## C4NbSi2Ta in P3m1, #156, P3m1 atomic arrangement with 30% mixed pairs
DFT (r2SCAN) results
remark: doubtful: it includes the strain energy of another functional's geometry
ΔHf: -0.04 eV per atom